With DFT-PBEsol, we obtain for chalcopyrite CdSiAs<sub>2</sub> (I-42d, #122) (remark: without LO-TO splitting) a highest zone-center phonon frequency of 381 cm-1.